Computed values

formula & system & method & remark & Zn 1s BE shift (initial state only) vs. mean Zn BE of the defect-free film [eV] & initial-state Zn 1s core-level shift (CLS) from the same atom's binding energy in the pristine structure [eV] \\
\hline
a-GaZnO (Ga:Zn = 1:2) & Zn atom (bonded to 3 O and 1 H; to 4 O without the defect; 1.87 Å from the defect) at an O vacancy holding two H (charge +2; as one H on metal and a hydroxyl; the missing O was bonded to 1 Ga and 3 Zn; nearest metals Ga at 1.9 Å, Zn at 1.9 Å, Zn at 2.1 Å, Zn at 2.8 Å and Zn at 3.3 Å) & DFT (r2SCAN) & not checked against measurements; a learned potential made the glass; without the cell's charged background, about 0.2 eV higher per unit of positive charge; with the core hole its sign may differ & 0.89 & 0.93 \\
a-InGaZnO4 & Zn atom (with a share of the trapped electrons; neighbours O at 1.99, 1.99 and 2.19 Å; nearest metal In at 2.55 Å; 1.61 Å from the defect) at an O vacancy holding one H (charge -1; as H on metal; the missing O was bonded to 3 In and 1 Zn; nearest metals Zn at 1.6 Å, In at 1.9 Å, In at 2.4 Å, In at 2.4 Å and Ga at 3.5 Å) & DFT (r2SCAN) & not checked against measurements; a learned potential made the glass; metals trap two of the electrons, and in HSE06 such forms are almost never as stable as charge +1; without the cell's charged background, about 0.2 eV higher per unit of positive charge; with the core hole its sign may differ & 0.85 & 0.39 \\
amorphous In-Ga-Zn oxide (In:Ga:Zn = 2:1:3) & Zn atom (bonded to 4 O; 3.25 Å from the defect) at an O vacancy holding one H (charge -1; as H on metal; the missing O was bonded to 2 In, 1 Ga and 1 Zn; nearest metals In at 2.1 Å, Zn at 2.1 Å, Ga at 2.1 Å, In at 2.2 Å and Zn at 3.3 Å) & DFT (r2SCAN) & not checked against measurements; a learned potential made the glass; metals trap two of the electrons, and in HSE06 such forms are almost never as stable as charge +1; includes a lasting rearrangement of the glass; without the cell's charged background, about 0.2 eV higher per unit of positive charge; with the core hole its sign may differ & 0.35 & 0.24 \\
a-InZnO (In:Zn = 1:1) & Zn atom (bonded to 4 O; 3.85 Å from the defect) at interstitial H (charge +1; as a hydroxyl; nearest metals In at 2.5 Å, In at 2.7 Å, In at 2.7 Å, Zn at 2.8 Å and Zn at 2.9 Å) & DFT (r2SCAN) & not checked against measurements; a learned potential made the glass; includes a lasting rearrangement of the glass; without the cell's charged background, about 0.2 eV higher per unit of positive charge; with the core hole its sign may differ & -0.09 & -0.08 \\
a-InZnO (In:Zn = 1:5) & Zn atom (bonded to 4 O; 3.90 Å from the defect) at interstitial H (charge -1; as H on metal; nearest metals Zn at 1.7 Å, Zn at 1.7 Å, In at 2.7 Å, In at 3.0 Å and Zn at 3.0 Å) & DFT (r2SCAN) & not checked against measurements; a learned potential made the glass; usually not the lowest form at this charge; without the cell's charged background, about 0.2 eV higher per unit of positive charge; with the core hole its sign may differ & 0.11 & 0.07 \\
amorphous indium gallium zinc oxide with an atomic ratio of In:Ga:Zn = 2:1:1 & Zn atom (bonded to 5 O; 3.67 Å from the defect) at interstitial H (charge -1; as H on metal; nearest metals In at 1.8 Å, In at 1.9 Å, Ga at 2.8 Å, In at 3.4 Å and Ga at 3.5 Å) & DFT (r2SCAN) & not checked against measurements; a learned potential made the glass; usually not the lowest form at this charge; without the cell's charged background, about 0.2 eV higher per unit of positive charge; with the core hole its sign may differ & -0.17 & 0.12 \\
amorphous indium gallium zinc oxide with an atomic ratio of In:Ga:Zn = 1:3:6 & Zn atom (bonded to 4 O; 3.30 Å from the defect) at an O vacancy holding one H (charge -1; as H on metal; the missing O was bonded to 1 Ga and 3 Zn; nearest metals Ga at 1.8 Å, Zn at 1.9 Å, Zn at 2.2 Å, Zn at 2.6 Å and Zn at 3.3 Å) & DFT (r2SCAN) & not checked against measurements; a learned potential made the glass; metals trap two of the electrons, and in HSE06 such forms are almost never as stable as charge +1; without the cell's charged background, about 0.2 eV higher per unit of positive charge; with the core hole its sign may differ & 0.06 & 0.15 \\
amorphous indium gallium zinc oxide with an atomic ratio of In:Ga:Zn = 5:1:3 & Zn atom (bonded to 4 O; 2.96 Å from the defect) at interstitial H (charge +1; as a hydroxyl; nearest metals Zn at 2.4 Å, In at 2.7 Å, Ga at 2.8 Å, In at 2.8 Å and Zn at 3.0 Å) & DFT (r2SCAN) & not checked against measurements; a learned potential made the glass; without the cell's charged background, about 0.2 eV higher per unit of positive charge; with the core hole its sign may differ & 0.37 & 0.27 \\
amorphous indium gallium zinc oxide with an atomic ratio of In:Ga:Zn = 3:1:2 & Zn atom (bonded to 4 O; 3.58 Å from the defect) at interstitial H (charge -1; as H on metal; nearest metals Ga at 1.6 Å, In at 2.2 Å, Zn at 3.2 Å, Zn at 3.3 Å and Zn at 3.3 Å) & DFT (r2SCAN) & not checked against measurements; a learned potential made the glass; usually not the lowest form at this charge; without the cell's charged background, about 0.2 eV higher per unit of positive charge; with the core hole its sign may differ & 0.25 & 0.04 \\
amorphous indium gallium zinc oxide with an atomic ratio of In:Ga:Zn = 3:2:1 & Zn atom (bonded to 5 O; 3.82 Å from the defect) at an O vacancy (charge +2; the missing O was bonded to 3 In and 1 Ga; nearest metals In at 2.1 Å, In at 2.5 Å, In at 2.5 Å, Ga at 2.8 Å and Ga at 3.7 Å) & DFT (r2SCAN) & not checked against measurements; a learned potential made the glass; without the cell's charged background, about 0.2 eV higher per unit of positive charge; with the core hole its sign may differ & -0.05 & 0.03 \\
amorphous indium gallium zinc oxide with an atomic ratio of In:Ga:Zn = 1:3:2 & Zn atom (bonded to 4 O; 3.17 Å from the defect) at an O vacancy holding one H (charge -1; as H on metal; the missing O was bonded to 2 In, 1 Ga and 1 Zn; nearest metals In at 2.0 Å, In at 2.2 Å, Ga at 2.2 Å, Zn at 2.3 Å and Ga at 3.5 Å) & DFT (r2SCAN) & not checked against measurements; a learned potential made the glass; metals trap two of the electrons, and in HSE06 such forms are almost never as stable as charge +1; without the cell's charged background, about 0.2 eV higher per unit of positive charge; with the core hole its sign may differ & -0.12 & -0.07 \\
amorphous In-Ga-Zn oxide (In:Ga:Zn = 4:1:1) & Zn atom (bonded to 4 O; 3.20 Å from the defect) at interstitial H (charge -1; as a hydroxyl; nearest metals Zn at 2.2 Å, In at 2.4 Å, In at 2.6 Å, Ga at 2.7 Å and Zn at 3.2 Å) & DFT (r2SCAN) & not checked against measurements; a learned potential made the glass; the structure isn't a minimum in HSE06; metals trap two of the electrons, and in HSE06 such forms are almost never as stable as charge +1; includes a lasting rearrangement of the glass; without the cell's charged background, about 0.2 eV higher per unit of positive charge; with the core hole its sign may differ & -0.18 & -0.07 \\